Computed values

We ran r2SCAN meta-GGA on ZnNi2IrO6 in R3 and found that its Curie transition temperature is 284 K, its TMF is 432 K, its θCW is -565 K, its magnon energy bandwidth is 144 meV, its stiffness constant D in the magnon dispersion E = Dq² is 1000 meV Å² and its exchange constant A is 3.9 pJ/m.
When GaCr₅S₈ in Cm is calculated with r2SCAN meta-GGA, the Curie transition temperature is 83 K, the θCW is -56 K, the stiffness constant D in the magnon dispersion E = Dq² is 139 meV Å² and the exchange constant A is 0.65 pJ/m.
When Ti₂PdAuAl₂ in P6̄m2 is calculated with r2SCAN meta-GGA, the Curie transition temperature is 115 K, the TMF is 223 K and the θCW is 223 K.
We ran r2SCAN meta-GGA on V2CrMn in P4/mmm and found that its Curie transition temperature is 1990 K, its TMF is 2830 K, its θCW is -6300 K, its magnon energy bandwidth is 891 meV, its stiffness constant D in the magnon dispersion E = Dq² is 7510 meV Å² and its exchange constant A is 39 pJ/m.
When Nb₆MnSn in Pm3̄ is calculated with r2SCAN meta-GGA, the Curie transition temperature is 579 K, the TMF is 681 K, the θCW is 681 K and the magnon energy bandwidth is 160 meV.
When Zr₆CrBi₂ in P6̄2m is calculated with r2SCAN meta-GGA, the Curie transition temperature is 190 K, the TMF is 315 K, the θCW is 315 K and the magnon energy bandwidth is 117 meV.
When Ti3Fe2Ga3 in P-62m is calculated with r2SCAN meta-GGA, the Curie transition temperature is 505 K, the TMF is 733 K, the θCW is 733 K and the magnon energy bandwidth is 330 meV.
When ZnMn₃Nb₂O₉ in P3c1 is calculated with r2SCAN meta-GGA, the Curie transition temperature is 78 K, the TMF is 167 K, the θCW is -198 K, the magnon energy bandwidth is 24 meV, the stiffness constant D in the magnon dispersion E = Dq² is 57 meV Å² and the exchange constant A is 0.66 pJ/m.
We ran r2SCAN meta-GGA on Mn2I3Br3 in Pm and found that its Curie transition temperature is 86 K, its TMF is 118 K, its θCW is 118 K, its magnon energy bandwidth is 27 meV, its stiffness constant D in the magnon dispersion E = Dq² is 82 meV Å² and its exchange constant A is 1.1 pJ/m.
When Zr₅Ga₂Sn in I4/mcm is calculated with r2SCAN meta-GGA, the Curie transition temperature is 200 K, the TMF is 379 K and the θCW is 371 K.
When BaCu₄O₄ in P4/nbm is calculated with r2SCAN meta-GGA, the Curie transition temperature is 168 K, the stiffness constant D in the magnon dispersion E = Dq² is 209 meV Å² and the exchange constant A is 1.3 pJ/m.
In experiments on EuSe (Fm-3m), the Curie temperature is 2.8 K (single crystal, zero field, antiferromagnetic between 2.8 and 4.6 K) and the Curie-Weiss temperature is 9 K (undoped). We ran r2SCAN+U on CsCl-type EuSe and found that its Curie transition temperature is 19 K, its TMF is 36 K, its θCW is 36 K, its magnon energy bandwidth is 5.2 meV, its stiffness constant D in the magnon dispersion E = Dq² is 2.0 meV Å² and its exchange constant A is 0.11 pJ/m.
When Cu₂InCrO₄ in P3̄m1 is calculated with r2SCAN+U, the Curie transition temperature is 47 K, the TMF is 106 K, the θCW is 106 K and the magnon energy bandwidth is 27 meV.
When EuNiIn2 in Cmcm is calculated with r2SCAN+U, the Curie transition temperature is 63 K, the TMF is 81 K, the θCW is 81 K and the magnon energy bandwidth is 9.5 meV.
When CuV2Te4 in Pm is calculated with r2SCAN meta-GGA, the Curie transition temperature is 317 K.
When Ra₃EuTa₂O₉ in P3̄m1 is calculated with r2SCAN+U, the Curie transition temperature is 0.29 K, the TMF is 0.36 K, the θCW is 0.36 K and the magnon energy bandwidth is 0.044 meV.
We ran r2SCAN meta-GGA on CaScIrO₆ in P3̄1c and found that its Curie transition temperature is 118 K, its stiffness constant D in the magnon dispersion E = Dq² is 100 meV Å² and its exchange constant A is 0.68 pJ/m.
When Sr₂EuV₂O₈ in R3̄m is calculated with r2SCAN+U, the Curie transition temperature is 0.50 K, the TMF is 1.0 K, the θCW is 1.0 K and the magnon energy bandwidth is 0.11 meV.
We ran r2SCAN meta-GGA on AgCuPtO₄ in Imma and found that its Curie transition temperature is 84 K, its TMF is 95 K and its θCW is 95 K.
When EuRe2O8 in P-3m1 is calculated with r2SCAN+U, the Curie transition temperature is 0.50 K, the TMF is 0.65 K, the θCW is 0.65 K, the magnon energy bandwidth is 0.074 meV, the stiffness constant D in the magnon dispersion E = Dq² is 0.31 meV Å² and the exchange constant A is 0.00 pJ/m.
When Cs₂Pa₃UO₁₂ in R3̄m is calculated with r2SCAN meta-GGA, the Curie transition temperature is 25 K, the stiffness constant D in the magnon dispersion E = Dq² is 444 meV Å² and the exchange constant A is 0.38 pJ/m.
When ScTi₂Pd₃ in Cmmm is calculated with r2SCAN meta-GGA, the Curie transition temperature is 104 K.
When Eu₂FeH₆ in Fm3̄m is calculated with r2SCAN+U, the Curie transition temperature is 59 K, the TMF is 73 K, the θCW is 73 K, the magnon energy bandwidth is 8.5 meV and the stiffness constant D in the magnon dispersion E = Dq² is 16 meV Å².
We ran r2SCAN meta-GGA on Fe₂AlSi in Fm3̄m and found that its Curie transition temperature is 17 K, its TMF is 19 K and its θCW is 19 K.